First-principles data

We ran r2SCAN+rVV10 on C$_9$H$_{13}$NO$_6$ in P2$_1$ and found that its energy of formation is -0.5 eV per atom.
When Cs$_3$Na$_2$InI$_6$ in C2/m is calculated with r2SCAN+rVV10, the field gradient Vzz (Na) is 0.20 ×10²¹ V/m², the field gradient's asymmetry (Na) is 0.62, the quadrupole coupling size (Na) is 0.515 MHz, the highest NQR line (Na) is 0.274 MHz, the field gradient Vzz (In) is 1.71 ×10²¹ V/m² and the field gradient's asymmetry (In) is 0.29.
When Zr$_2$NiCu$_3$Si$_4$ in P$\bar{4}$m2 is calculated with r²SCAN, the interband ε2 (0.5 eV) is 17, the interband ε2 (0.75 eV) is 18, the interband ε2 (1 eV) is 26, the interband ε2 (1.25 eV) is 31, the interband ε2 (1.5 eV) is 25 and the interband ε2 (2 eV) is 22.
We ran r2SCAN+rVV10 on Na$_2$CaCeSe$_4$ in P2/m and found that its nearest neighbours (Ce–Se) is 2.82 Å, its nearest neighbours (Ca–Se) is 2.93 Å and its nearest neighbours (Na–Se) is 2.96 Å.
We ran r²SCAN on MnCo$_4$Zn in C2/m and found that its nearest neighbours (Co–Co) is 2.36 Å, its nearest neighbours (Co–Zn) is 2.53 Å and its nearest neighbours (Mn–Co) is 2.53 Å.
We ran r²SCAN on Cu$_8$Ge$_2$As in Immm and found that its unscreened plasma energy of free electrons is 5.91 eV, its least unscreened plasma energy over polarisations is 5.19 eV, its lowest plasmon is 15.06 eV, its plasmonic quality −ε1/ε2 at 633 nm is 0.02, its sunlight absorbed by an opaque piece is 37 % and its daylight through a 10 nm film is 36 %.
We ran r²SCAN on HfNiIrZn in I$\bar{4}$m2 and found that its interband ε2 (3 eV) is 13 and its interband ε2 (5 eV) is 12.
We ran r²SCAN on the 119Sn Mössbauer parameters of LaY$_2$SnN in P4/mmm and found that its isomer shift against CaSnO3 or SnO2 (Sn) is 1.70 mm/s, its quadrupole splitting (Sn) is -0.64 mm/s, its field gradient Vzz (Sn) is 7.72 ×10²¹ V/m² and its field gradient's asymmetry (Sn) is 0.00.
We ran r²SCAN on Ti$_3$Cr$_2$Ga$_6$ in Pmmn and found that its plasma frequency is 1.77 eV, its rms Fermi velocity is 1.63 ×10⁵ m/s, its resistivity times mean free path is 27.8 ×10⁻¹⁶ Ω m², its lowest plasma frequency is 1.67 eV, its highest plasma frequency is 1.83 eV and its resistivity times mean free path along best axis is 25.5 ×10⁻¹⁶ Ω m².
We ran r²SCAN on Na$_2$UMo$_2$O$_{10}$ in P2$_1$2$_1$2$_1$ and found that its mean Bader basin volume (Na) is 9.2 Å³, its mean Bader basin volume (U) is 14.3 Å³, its mean Bader basin volume (Mo) is 11.3 Å³ and its mean Bader basin volume (O) is 18.3 Å³.
We ran HSE on K3CaIrO6 in R-3c and found that its calculated band gap is 0.9 eV.
We ran r²SCAN on CaPdSn4 in Cmmm and found that its interband ε2 (3 eV) is 10 and its interband ε2 (5 eV) is 5.6.
We ran r²SCAN on ZrVRh$_6$ in P4/mmm and found that its bulk modulus is 251 GPa.
We ran r2SCAN+rVV10 on Ag$_3$Te$_2$ in P4mm and found that its energy of formation is 0.0 eV per atom.
We ran r²SCAN on ScTiRh$_4$Al$_2$ in P4/mmm and found that its colour CIELAB (L*) is 72, its colour CIELAB (a*) is 11, its colour CIELAB (b*) is 4 and its colour CIELAB (C*) is 11.
We ran r2SCAN+rVV10 on C10H20O2 in P21 and found that its electron mass (at 7° from c) is 1.2 m_e, its electron mass (at 7° from the normal to the bc plane) is 3.0 m_e and its electron mass (along b) is 5.0 m_e.
When BaRhPdSn$_2$ in P4/nmm is calculated with r²SCAN, the colour CIELAB (L*) is 79, the colour CIELAB (a*) is -1, the colour CIELAB (b*) is 8 and the colour CIELAB (C*) is 8.
We ran r²SCAN on ErCr$_2$Si$_2$ in I4/mmm and found that its nearest neighbours (Si–Si) is 2.36 Å, its nearest neighbours (Cr–Si) is 2.47 Å and its nearest neighbours (Er–Si) is 3.03 Å.
We ran r²SCAN on SmNiGa2 in Cmmm and found that its states at the Fermi level per eV per atom of its element (Sm 5d) is 0.70, its states at the Fermi level per eV per atom of its element (Ni 3d) is 0.48, its states at the Fermi level per eV per atom of its element (Ga 4s) is 0.018 and its states at the Fermi level per eV per atom of its element (Ga 4p) is 0.37.
When GaPOSe$_3$ in P1 is calculated with r²SCAN, the volume is 24 Å³ per atom.
When α-BaCaAlF$_7$ is calculated with r²SCAN, the mean Bader charge (Ba) is 1.76 e, the mean Bader charge (Ca) is 1.70 e, the mean Bader charge (Al) is 2.63 e and the mean Bader charge (F) is -0.87 e.
We ran r²SCAN on Sr$_5$Ir$_2$Ga$_5$ in C2/m and found that its mean Bader charge (Sr) is 1.32 e, its mean Bader charge (Ir) is -1.66 e and its mean Bader charge (Ga) is -0.66 e.
We ran r2SCAN+U+rVV10 on manganese(II) bromide (MnBr$_2$) in P$\bar{3}$m1 and found that its hole mass (in the ab plane) is 1.6 m_e.
We ran r2SCAN+rVV10 on Bi$_5$Al$_3$Cl$_{12}$ in R$\bar{3}$c and found that its calculated least direct gap with spin-orbit coupling is 1.64 eV.